Calculated properties

crystal; space group; theory; n_max − n_min; refractive index
KBrO4; Pnma; HSE06, of the electrons alone, at long wavelengths; 0.003; 1.486
GaSCl; Pca2_1, #29; r2SCAN, of the electrons alone, at long wavelengths; 0.213; 2.012
TiNb3O6; R-3, #148; HSE06, of the electrons alone, at long wavelengths; 0.086; 2.708
Ca4MnO5; I4/m, #87; HSE06, on the structure from r2SCAN+U, of the electrons alone, at long wavelengths; 0.011; 1.886
GaSbO4; Cmmm, #65; r2SCANh, of the electrons alone, at long wavelengths; 0.135; 1.967
ordered GeTe0.75Se0.25; R3m, #160; HSEsol, of the electrons alone, at long wavelengths; 0.553; 5.951
CdAlBiTe; R3m; HSE06, of the electrons alone, at long wavelengths; 0.145; 3.311
Sr3W2O9; C2/c, #15; HSE06, of the electrons alone, at long wavelengths; 0.109; 2.006